DFT results

Ti2WRu (space group P4/mmm), Pd substituting for Ru, 10% Pd
functional: DFT (PBEsol)
density of electronic states g(E) within roughly 0.4 eV on either side of the Fermi level: 0.757 states/eV per atom

TiMo2TaS8 (space group P-6m2), Se substituting for S (site 1 of 4), 4.17% Se
functional: GFN1-xTB (tight binding)
remark: doubtful: it relaxed to a cell whose proportions differ from the given one's by over 8%
density of electronic states g(E) within roughly 0.4 eV on either side of the Fermi level: 0.475 states/eV per atom